DFT results

CoPtCu10 in C2/m, at 1.5 GPa | r2SCAN | lowest zone-center optical phonon frequency (negative if imaginary): 98.00 cm^-1
CoIn2 in P4/mmm | r2SCAN+rVV10 | N(E) within ~0.2 eV of EF: 0.625 states/eV per atom | ⟨vF⟩: 5.154 10⁵ m/s
Cu3TaS2Te2 in Cmm2, +1.5% uniaxial strain along [010] | PET-MAD-S 1.6 (machine-learned potential) | mean atomic volume: 23.8 Å³ per atom
Co4Eu2AsP3 in Amm2, orthorhombic | PBEsol | E_f: -0.95 eV atom⁻¹
Al3GaN3P in Amm2, orthorhombic | mBJ | electron effective mass m*: 0.30 m_e
Ta-Nb-Co-Al compound TaNbCo6Al4 in I4/mmm, tetragonal, under biaxial strain of -2.25% in the (001) plane | PBEsol (remark: without LO-TO splitting) | maximum zone-center phonon frequency (no LO-TO splitting): 431 cm^-1
TiAu2 in I4/mmm, +2.4% uniaxial strain along [100] | HSE06 | N(E) within ~0.2 eV of EF: 0.312 states/eV per atom | spin polarization P close to the Fermi level: 33.68 % | maximum local spin moment: 0.701 μ_B | energy difference ΔE with respect to the unstrained lattice: -1.653 meV/atom | σ (uniaxial, tension positive): -0.700 GPa
Hf-Ti-Ni compound HfTiNi4 in F-43m, cubic | HSE06 | mean atomic volume: 12.9 Å³ per atom
lutetium nitride (Lu4N3) in I4/mmm, tetragonal | r2SCAN+SOC | mean atomic volume: 15.2 Å³ per atom
Ag-Zn compound Ag2Zn3 in R-3m, rhombohedral | PBEsol | elastic stiffness c33: 231.3 GPa | elastic stiffness c44: 20.93 GPa | VRH Poisson's ratio: 0.403 | vL (polycrystal): 3.930 km s⁻¹ | transverse wave speed cT in a polycrystalline solid: 1.582 km s⁻¹ | Debye temperature ΘD from the average sound velocity: 216.6 K
Cd4ZnTe5 in Imm2 | r2SCAN+D4 (remark: doubtful: it includes the strain energy of another functional's geometry) | E_f: -0.54 eV atom⁻¹
lanthanum molybdenum oxide (La6MoO12) in R-3, rhombohedral | HSE06 | mean atomic volume: 15.9 Å³ per atom
cesium sodium palladium hydride (CsNaPdH2) in I4mm, tetragonal | mBJ | electron effective mass m*: 0.47 m_e
cesium rubidium lithium bromide (CsRbLi3Br5) in Cm, monoclinic | HSE06 | density: 3.444 g cm⁻³ | mean distance to the closest neighbouring atom: 2.741 Å | lattice parameter along the a axis: 15.41 Å | b: 4.358 Å | unit-cell edge length c: 10.14 Å | interaxial angle β in the conventional cell: 115.3 deg
potassium lithium telluride (KLiTe) in P4/nmm, tetragonal | PBEsol on HSE06 bands + SOC (remark: doubtful) | directionally averaged electron mobility at 300 K: 104.1 cm2/V·s | in-plane (basal) electron mobility at 300 K: 104.8 cm2/V·s | μe along c at 300 K: 102.7 cm2/V·s
hafnium niobium silicide (Hf2NbSi) in P4/mmm, tetragonal | r2SCAN (remark: doubtful) | c-axis Drude plasma frequency: 3.621 eV | ρ × λ parallel to the c axis: 17.36 10⁻¹⁶ Ω m²
Zr-Ni-Zn compound Zr2NiZn in P4/mmm, tetragonal | SevenNet-0 (machine-learned potential) | mean atomic volume: 17.5 Å³ per atom
BaZnO2 in P3121 | HSE06 | computed VBM–CBM gap: 3.98 eV
KCsH2S2 in Pm, monoclinic | PBEsol | lowest zone-center optical phonon frequency (negative if imaginary): 27.57 cm^-1 | ε∞ (isotropic average): 2.972 | polarization-averaged long-wavelength refractive index: 1.724
HgCdSeTe in Pm, monoclinic | HSE06 | E_f: -0.47 eV atom⁻¹
Ti-Ag-Ga compound Ti3AgGa2 in P4/mmm, tetragonal | HSE06 | lowest zone-center optical phonon frequency (negative if imaginary): 86.42 cm^-1
SnZrTiWS8 in P-1, triclinic | r2SCAN+D3(BJ) | E_f: -1.12 eV atom⁻¹
tantalum monoarsenide (TaAs) in I41md, tetragonal | PET-OMat-S (machine-learned potential) | lowest zone-center optical phonon frequency (negative if imaginary): 121.9 cm^-1
GaAgP2Se6 in C2, monoclinic | rVV10 | bulk elastic modulus: 30 GPa
cubic perovskite MoBaO3 in Pm-3m, cubic, under biaxial strain of +2.4% in the (001) plane | PET-MAD-S 1.6 (machine-learned potential) | energy difference ΔE with respect to the unstrained lattice: 14.23 meV/atom | avg. in-plane stress (+ = tension): 6.878 GPa
cesium rubidium sulfide (CsRbS) in P42/mmc, tetragonal | PBEsol | electron effective mass m*: 0.34 m_e
zirconium nickel silicide (ZrNiSi4) in R-3m, rhombohedral | PBEsol | transverse wave speed cT in a polycrystalline solid: 4.009 km s⁻¹ | Debye temperature ΘD from the average sound velocity: 534.0 K
BaSrLa4Cd2O10 in I422 | r2SCAN+D3(BJ)-ATM (remark: without LO-TO splitting) | maximum zone-center phonon frequency (no LO-TO splitting): 637 cm^-1
Al3In4P2Sb5 in R3m, rhombohedral | r2SCAN | density: 4.803 g cm⁻³ | mean distance to the closest neighbouring atom: 2.631 Å | lattice parameter along the a axis: 4.382 Å | unit-cell edge length c: 75.53 Å | mean P-site bond distance (CN = 4): 2.584 Å
Al4AsSb3 in P3m1, trigonal, ε_[0001] = +1.5%, uniaxial | PET-OMat-S (machine-learned potential) | κl,avg (300 K): 23.70 W m⁻¹ K⁻¹ | in-plane (⊥ c) lattice thermal conductivity at 300 K: 25.86 W m⁻¹ K⁻¹ | κL,c(300 K): 19.38 W m⁻¹ K⁻¹ | average lattice thermal conductivity of the isotopically pure crystal at 300 K: 24.11 W m⁻¹ K⁻¹
rubidium ozonide (RbO3) in P21, monoclinic | r2SCAN | lowest zone-center optical phonon frequency (negative if imaginary): -95.10 cm^-1
Li2SbTe in Amm2, orthorhombic | HSE06 | N(E) within ~0.2 eV of EF: 0.238 states/eV per atom | ⟨vF⟩: 11.81 10⁵ m/s